Simulation summary

Pt2MnGa in Fm-3m, on the lattice of Ni2MnGa / r2SCAN meta-GGA / mean nearest-neighbor separation 2.499 Å / average distance from the Pt site to its 8 nearest neighbors 2.499 Å
La2PbI2 in R-3m, +1% biaxial strain in the (001) plane, other dimensions held / HSE06+D3 / mean nearest-neighbor separation 3.277 Å / minimum first-shell coordination distance d_min of La 3.245 Å / longest La bond length in the first coordination shell 3.324 Å
TiWS3Se in P3m1, on the lattice of NbWS3Se / r2SCAN+D3(BJ) / mean nearest-neighbor separation 2.439 Å / average distance from the Ti site to its 6 nearest neighbors 2.420 Å
V2CSb in P6_3/mmc, on the lattice of Ti2CSb / r2SCAN meta-GGA / mean nearest-neighbor separation 2.316 Å / average distance from the V site to its 3 nearest neighbors 2.083 Å
Ni2Pd4Cu3Sn3 in P3m1, on the lattice of Ni2Ag4Cu3Sn3 / r2SCAN meta-GGA / mean nearest-neighbor separation 2.640 Å / mean radius of the first coordination shell around the palladium site 2.922 Å
AlB2-type TaB2 in P6/mmm, +2.4% shear strain between [0001] and [11-20] / r2SCAN meta-GGA / mean nearest-neighbor separation 1.994 Å / minimum first-shell coordination distance d_min of Ta 2.409 Å / longest Ta bond length in the first coordination shell 2.460 Å
KLaSn2O6 in P4/mmm, +2.4% uniaxial strain along [100], other dimensions held / r2SCAN meta-GGA / mean nearest-neighbor separation 2.200 Å / minimum first-shell coordination distance d_min of O 2.013 Å / longest O bond length in the first coordination shell 2.096 Å
MgPb3TeSe3 in P1, on the lattice of MgCd3TeSe3 / DFT (PBEsol) / mean nearest-neighbor separation 2.742 Å / average distance from the Pb site to its 4 nearest neighbors 2.943 Å
Ca2PtRhSi2 in P2_1/m, +1.5% biaxial strain in the (001) plane, other dimensions held / r2SCAN meta-GGA / mean nearest-neighbor separation 2.641 Å / minimum first-shell coordination distance d_min of Pt 2.470 Å / longest Pt bond length in the first coordination shell 3.191 Å
FePd8 in I4/mmm, on the lattice of FeAu8 / DFT (PBEsol) / mean nearest-neighbor separation 2.811 Å / average distance from the Pd site to its 12 nearest neighbors 2.867 Å
LaAu2Li2 in I4/mmm, +1.6% biaxial strain in the (001) plane, other dimensions held / r2SCAN meta-GGA / mean nearest-neighbor separation 2.841 Å / minimum first-shell coordination distance d_min of Li 2.745 Å / longest Li bond length in the first coordination shell 2.883 Å
D022 TaPd3 in I4/mmm, +1% biaxial strain in the (110) plane, other dimensions held / r2SCAN meta-GGA / mean nearest-neighbor separation 2.759 Å / minimum first-shell coordination distance d_min of Pd 2.759 Å / longest Pd bond length in the first coordination shell 2.818 Å